Q: What does DFT-PBEsol give for Ba2SbNbO6 [P4/mmm] (remark: doubtful: it includes the strain energy of another functional's geometry)?
A: The ΔEf is -2.47 eV per atom.

Task: estimate the r2SCAN+rVV10 result for NbMoS4 [P-3m1] (remark: doubtful: it includes the strain energy of another functional's geometry).
Answer: ΔEf -1.11 eV per atom

Q: What does rev-vdW-DF2 give for Nb2SSe2Te [P3m1] (ordered P3m1 structure with 19% unlike-atom pairs)?
A: The ΔEf is -0.83 eV per atom.

Task: estimate the MACE-MPA-0 (machine-learned potential) result for HfSi3O8 [P2/m].
Answer: ΔEf -2.90 eV per atom

Q: What does PW91 give for WMo2N3 [P-3m1] (remark: doubtful: it includes the strain energy of another functional's geometry)?
A: The ΔEf is -0.36 eV per atom.

Q: What does PET-MAD-S 1.6 (machine-learned potential) give for Ta2ZrC3 [I4/mmm]?
A: The ΔEf is -0.84 eV per atom.

Task: estimate the r2SCAN+D3(BJ) result for Al2NbSbO8 [Cm] (remark: doubtful: it includes the strain energy of another functional's geometry).
Answer: ΔEf -2.66 eV per atom

Task: estimate the PBE+U result for KFeTe2O6 [P63mc].
Answer: ΔEf -1.69 eV per atom

Q: What does DFT-PBEsol give for CrTiCP [Pm]?
A: The ΔEf is -0.59 eV per atom.

Q: What does SCAN give for NbN [Fm-3m] (remark: doubtful: it includes the strain energy of another functional's geometry)?
A: The ΔEf is -1.09 eV per atom.
In experiments on NbN (phase not stated), the formation enthalpy is -235.1 kJ/mol, or -1.218 eV/atom (298 K).

Q: What does PBE+U give for EuFe4Al8 [I4/mmm]?
A: The ΔEf is -0.33 eV per atom.

Task: estimate the DFT-PBE result for Au4InGa [C2].
Answer: ΔEf -0.13 eV per atom

Task: estimate the DFT-PBE result for SnGeO4 [I41/a].
Answer: ΔEf -1.49 eV per atom

Task: estimate the PW91 result for Ta2Cl [C2/m].
Answer: ΔEf -0.09 eV per atom

Task: estimate the PET-OMat-S (machine-learned potential) result for VMnAg5 [Cm] (remark: not the ground state).
Answer: ΔEf 0.24 eV per atom

Q: What does DFT (r2SCAN) give for Ta5C2N3 [R-3m] (remark: doubtful: it includes the strain energy of another functional's geometry)?
A: The ΔEf is -0.88 eV per atom.